Formula, Space group, Case, Functional, Remark, Result
"anion dissociation (GaFBr⁻ → GaBr + F⁻, gas phase)", -, -, ωB97M-V//ωB97X-D3(BJ), not checked against measurements, dissociation energy at 0 K 2.83 eV
bixbyite indium oxide, Ia-3, "Ge-N pair (Ge(In)–N(O)), charge +3, spin 1/2, on the In site with 6 O at a mean 2.19 Å, about C1 symmetry, nucleus: O with 1 Ge at 1.93 Å and 3 In at 2.19 to 2.28 Å, 2.87 Å from the atom with the most spin", r2SCAN on HSE06 geometries, in a test radical the isotropic part was over 25% off the all-electron value, isotropic ¹⁷O hyperfine coupling a -7.30 MHz; axial ¹⁷O hyperfine coupling b (A∥ = a + 2b) -3.62 MHz
gaseous PtS2, -, name: platinum disulfide, CCSD(T)//ωB97X-D3(BJ), not checked against measurements; spin-contaminated, vertical electron affinity 3.10 eV
monoclinic HfO2, P21/c, "Mg on Hf's site, charge -2, no free-carrier scattering, 1e20 defects/cm³, averaged over directions", r2SCAN + T-matrix and Boltzmann transport, this method missed its lab check on dopants that give free carriers; the defect's scattering is probably a little low; the host's anharmonic force constants fit less well than usual, lattice thermal conductivity at 200 K 16.1 W/(m K); lattice thermal conductivity at 400 K 8.37 W/(m K); lattice thermal conductivity at 600 K 5.84 W/(m K)
an O vacancy with added N near the interface of amorphous Al2O3 on amorphous In3GaZn2O8, -, 0.4 Å into the amorphous In3GaZn2O8 from interface 1, HISS, one site in one model; the same calculation in HSE06 missed its lab check, transition level above valence band of amorphous In3GaZn2O8 (+1/0) 1.70 eV
F-terminated Si(110) (one F per surface Si atom), -, "etch step (*Si)(*SiF)2SiF + H2O(g) → (*Si)(*SiF)SiF(OH) + *SiHF (H2O breaking the Si-Si chain bond), lateral cell size: 1.25 nm²", HSE06-D3(BJ)//r2SCAN+rVV10, not checked against measurements, adsorption energy before reaction (negative if bound) -0.32 eV; reaction energy (from the separated reactants to the product) -0.04 eV
"methylated amorphous SiO2 (a model of SiOCH), with 2.8 Si-CH3 and 1.4 OH per nm²", -, "Si3H8 adsorbed, 1.45 nm² cell", rev-vdW-DF2//r2SCAN+rVV10, not checked against measurements; one patch of a glass that a learned potential made; the slab may have a lower form, molecular adsorption energy (negative if bound) -0.49 eV
SiCl3CH3 adsorbed on Si-terminated tetragonal WSi2(112), -, -, rev-vdW-DF2, -, C-H bond length within the adsorbate 1.10 Å; C-Si bond length within the adsorbate 1.85 Å; longest Si-Cl bond length within the adsorbate 2.06 Å
β-Si3N4, P63/m, "C on Si's site next to P on Si's site, charge 0, spin 1/2, about C1 symmetry, nucleus: Si with 4 N at 1.75 to 1.78 Å, 2.99 Å from the atom with the most spin", r2SCAN on HSE06 geometries, the isotropic part lacks core polarization, isotropic ²⁹Si hyperfine coupling a -70.3 MHz; axial ²⁹Si hyperfine coupling b (A∥ = a + 2b) -4.02 MHz
Sb in place of one W atom 1.5 Å below the W(100) surface, -, -, BEEF-vdW on rescaled rev-vdW-DF2 geometries, the same calculation in rev-vdW-DF2 missed its lab check on pure metals, "substitution energy (Sb taken from gaseous SbH3 minus 3/2 H2, W returned to solid W) 0.52 eV; segregation energy (from the like site 4.6 Å deep, negative if this site is favored) -0.71 eV"
pristine CoSi2(111) terminated by a complete Si–Co–Si triple layer, -, "O atom (bonded to C and Si) of intact adsorbed Si(OEt)4, coverage 0.91 × 10¹⁴ cm⁻²", RPBE ΔSCF on r2SCAN+rVV10 geometries, "its lab check passed, but had no case like this; the hole is probably overscreened in this small cell", "core-level O 1s binding energy (from the Fermi level, calibrated to one measured line) 532.38 eV"
gas-phase reaction MoO2(acac)2 + NH3 → MoO2(NH2)(acac) + Hacac, -, acac: acetylacetonato, ωB97M-V//PBE0-D3(BJ), not checked against measurements, reaction enthalpy at 298 K 68.5 kJ/mol; Gibbs energy of reaction at 298 K and 1 bar 52 kJ/mol; Gibbs energy of reaction at 500 K and 1 bar 40 kJ/mol; Gibbs energy of reaction at 700 K and 1 bar 27 kJ/mol